Simulation summary

Task: estimate the r2SCAN result for Al7Pd4La3 (space group C2/m).
Answer: maximum ρλ over the transport axes 47.4 ×10⁻¹⁶ Ω m²

Q: What does r2SCAN give for ordered IrIn0.5Al0.5 (space group P4/mmm)?
A: The maximum ρλ over the transport axes is 15.2 ×10⁻¹⁶ Ω m².

Q: What does r2SCAN give for PdCoLaGe2 (space group I-4m2)?
A: The elastic shear modulus is 60.8 GPa, the E is 154 GPa, the Poisson coefficient is 0.26, the density ρ is 8.01 g/cc, the bulk modulus B is 108 GPa and the elastic anisotropy (universal index) is 0.18.

Task: estimate the r2SCAN result for Ga2Ag4Mg3 (space group C2/m).
Answer: CIE 1976 lightness 88, CIELAB a* 0.00, CIELAB b* -1 and chroma in the CIE L*a*b* colour space 2

Task: estimate the r2SCAN result for Ag2Au6Ge (space group Cmmm).
Answer: shortest Au–Ge distance 2.69 Å, Au–Au nearest-neighbor distance 2.74 Å and Ag–Ag nearest-neighbor distance 2.84 Å

Task: estimate the r2SCAN result for ThCr2Si2-type Co2PrP2.
Answer: unscreened Drude ħω_p 4.42 eV, smallest principal value of unscreened ħω_p 4.26 eV, first (lowest) plasmon energy 17.42 eV, solar absorptivity of the opaque material 47 %, luminous transmittance of a 10 nm thick film 36 % and bandwidth of hyperbolic dispersion 0.00 eV

Q: What does HSE06 give for Ca3Rh2(SeO3)6 (space group R-3c)?
A: The calculated band gap is 3.63 eV.

Q: What does r2SCAN+rVV10 give for La2Ge2Bi (space group Cmmm)?
A: The bare plasma frequency ωpl is 3.78 eV, the vF,rms is 6.24 ×10⁵ m/s, the ρλ is 23.2 ×10⁻¹⁶ Ω m², the minimum plasma frequency is 2.72 eV, the largest intraband plasma frequency is 4.21 eV and the ρλ product along the best axis is 16.2 ×10⁻¹⁶ Ω m².

Task: estimate the r2SCAN result for AlRu3Zr2 (space group P4/mmm).
Answer: CIE 1976 lightness 76, CIELAB a* -1, CIELAB b* 0.00 and chroma in the CIE L*a*b* colour space 1

Q: What does r2SCAN+rVV10 give for C7H10N2 (space group P21/c)?
A: The shortest H–N distance is 1.01 Å, the shortest C–H distance is 1.08 Å and the C–C nearest-neighbor distance is 1.39 Å.

Task: estimate the r2SCAN result for In3Y5La (space group P63/mcm).
Answer: D(EF) 0.77 per eV per atom

Task: estimate the r2SCAN result for ZnAuPtMg (space group I-4m2).
Answer: average Bader charge of Mg 1.63 e, average Bader charge of Pt -1.18 e, average Bader charge of Au -0.89 e and average Bader charge of Zn 0.43 e

Task: estimate the r2SCAN result for Zn2AuRu (space group P4/mmm).
Answer: Fermi-level DOS including spin-orbit effects 0.36 per eV per atom

Task: estimate the r2SCAN+U+rVV10 result for VMgTlCl6 (space group C2/c).
Answer: mh* along b 3.9 m_e, hole effective mass along a direction 12° from [10−1] 4.2 m_e and hole effective mass along a direction 29° from [101] 11 m_e

Task: estimate the r2SCAN result for CaMgCuAl (space group C2/m).
Answer: imaginary part of the interband dielectric function at 0.5 eV 99, imaginary part of the interband dielectric function at 0.75 eV 53, imaginary part of the interband dielectric function at 1 eV 47, imaginary part of the interband dielectric function at 1.25 eV 24, imaginary part of the interband dielectric function at 1.5 eV 19 and imaginary part of the interband dielectric function at 2 eV 13

Q: What does r2SCAN give for ZnPd12Ti3 (space group P4/mmm)?
A: The Vzz(Zn) is 0.84 ×10²¹ V/m², the EFG asymmetry (Zn) is 0.00, the absolute value of the nuclear quadrupole coupling constant of zinc is 2.49 MHz and the position of the highest-frequency peak in the zinc NQR spectrum is 0.746 MHz.

Q: What does r2SCAN give for Al2InBa8 (space group Immm)?
A: The volume per atom is 43.4 Å3/atom.

Q: What does r2SCAN+rVV10 shifted to the HSE06 gap give for C15H16N4O2 (space group Cc)?
A: The long-wavelength refractive index is 1.70, the high-frequency dielectric constant is 2.88, the optical constant n at 589 nm is 1.73, the birefringence Δn at long wavelengths is 0.201, the refractive-index anisotropy at 589 nm is 0.217 and the constringence is 27.

Task: estimate the r2SCAN+U result for SnNpNaBr6 (space group P-31c).
Answer: Vzz(Na) -0.008 ×10²¹ V/m², EFG asymmetry (Na) 0.00, absolute value of the nuclear quadrupole coupling constant of sodium 0.020 MHz, position of the highest-frequency peak in the sodium NQR spectrum 0.010 MHz, Vzz(Sn) 0.50 ×10²¹ V/m² and EFG asymmetry (Sn) 0.00

Task: estimate the r2SCAN+rVV10 result for Al2AmSe4 (space group Cccm).
Answer: size of the spin moment per americium atom with spin-orbit interaction included 6.52 μB and total spin magnetization with SOC 6.87 μB per formula unit

Task: estimate the r2SCAN result for FrF2 (space group I4/mmm).
Answer: electron m* (∥ c) 30 m_e

Q: What does r2SCAN give for the 151Eu Mössbauer spectrum of SnAg2EuS4 (space group I222)?
A: The Eu isomer shift relative to EuF3 is -14.3 mm/s, the e²qQ for Eu is -6.90 mm/s, the Vzz(Eu) is -5.49 ×10²¹ V/m² and the EFG asymmetry (Eu) is 0.09.

Q: What does r2SCAN+rVV10 shifted to the HSE06 gap give for C10H11BrO (space group P21)?
A: The long-wavelength refractive index is 1.76, the high-frequency dielectric constant is 3.09, the optical constant n at 589 nm is 1.79, the birefringence Δn at long wavelengths is 0.063, the refractive-index anisotropy at 589 nm is 0.071 and the constringence is 30.

Q: What does r2SCAN + SOC give for K3SeF7 (space group P4/mbm)?
A: The spin splitting of the valence band is 0.00 meV, the valence-band spin-splitting coefficient α is 0.00 eV Å, the conduction band spin-splitting energy is 0.00 meV and the linear spin-splitting coefficient of the conduction band is 0.00 eV Å.

Task: estimate the r2SCAN result for Fe4TaTi5 (space group P4/mmm).
Answer: D(EF) 0.38 per eV per atom

Q: What does r2SCAN shifted to the HSE06 gap give for PuYO5 (space group C2/c)?
A: The photon energy at which the direct absorption coefficient reaches 1 μm⁻¹ is 3.20 eV, the calculated blueshift of the absorption onset from the bandgap is 0.19 eV, the photon energy at which the direct absorption coefficient reaches 10 μm⁻¹ is 3.33 eV, the α at 589 nm (direct transitions only) is 0.00 per μm and the ideal PCE at 0.5 μm absorber thickness (direct transitions only) is 3.0 %.

Task: estimate the r2SCAN result for Ga4Np (space group Imma).
Answer: Ga–Ga nearest-neighbor distance 2.60 Å and shortest Np–Ga distance 3.03 Å

Task: estimate the r2SCAN result for UPbLiS4 (space group Imma).
Answer: size of the spin moment per uranium atom with spin-orbit interaction included 1.09 μB

Q: What does r2SCAN give for double perovskite UMgBa2O6?
A: The occupation n_5p per Ba atom is 5.9, the mean energy of the filled barium 5p states measured from the valence band edge is -10.79 eV, the occupation n_6d per U atom is 1.9, the mean energy of the filled uranium 6d states measured from the valence band edge is -2.93 eV, the occupation n_5f per U atom is 2.5 and the mean energy of the filled uranium 5f states measured from the valence band edge is -1.79 eV.

Q: What does r2SCAN give for Ir3Fe2Cr (space group Cmmm)?
A: The maximum ρλ over the transport axes is 25.6 ×10⁻¹⁶ Ω m².

Task: estimate the r2SCAN result for BaCuF6 (space group P-1).
Answer: stiffness coefficient c11 90.9 GPa, stiffness coefficient c12 33.6 GPa, stiffness coefficient c13 26.5 GPa, stiffness coefficient c22 56.8 GPa, stiffness coefficient c23 43.4 GPa and stiffness coefficient c33 75.3 GPa

Q: What does r2SCAN+rVV10 give for GaSbTe3 (space group P21/m)?
A: The volume per atom is 33.2 Å3/atom.